Computed values

Crystal & Symmetry & Theory & Remark & Result & measured \\
\hline
rhombohedral Tm2Ca3S5 & R-3m, No. 166 & DFT (PBE) & - & K0 73 GPa & - \\
hexagonal MoBP & P63/mmc, No. 194 & r2SCAN meta-GGA & - & net spin moment 0.0 μB per atom & - \\
V2H & P42/m & r2SCAN meta-GGA & - & calculated band gap Eg 0.0 eV & VH0.5 (alloy): band gap = 0 eV (a metal, no gap) \\
Hg2TaBr6 & P-1 & r2SCAN+rVV10 & - & mean atomic volume 30 Å³ per atom & - \\
orthorhombic Cd2Au6MnCs & Cmmm, No. 65 & the learned potential PET-OMATPES, at its own relaxed structure and not DFT's & - & equilibrium volume predicted by a machine-learned interatomic potential 22.21 Å³ per atom; formation energy (MLIP relaxation, no DFT) -0.176 eV/atom; energy above hull after MLIP-only relaxation 117 meV per atom & - \\
orthorhombic Os3MgB4 & Cmcm, No. 63 & DFT (PBE) & - & net spin moment 0.0 μB per atom & - \\
monoclinic CoMgSm2O6 & P21/c, No. 14 & r2SCAN+U & 4f moments left out & largest atomic magnetic moment 0.97 μ_B; magnetic polarization J 0.00 T; energy advantage of parallel spin alignment over the best alternative arrangement -1 meV per magnetic atom & - \\
rhombohedral Bi3Sn3Pt2 & R-3, No. 148 & r2SCAN meta-GGA & - & net spin moment 0.0 μB per atom & - \\